crystal, symmetry, method, density [g/cm³], energy above competing phases [meV/atom], cohesive energy [eV/atom]
Hf2SnO6, P42/mnm, r²SCAN+rVV10, 8.54, 57, 6.94
La2NiSnS6, C2/m, r²SCAN+rVV10, 4.79, 138, 4.95